Calculated properties

HSE06 predicts that amorphous Mg-Si-O-N (cation ratio Mg:Si = 55:45, N/(N+O) = 0.22) (remark: a learned potential made the glass) has a calculated gap with tail states of 4.279 eV.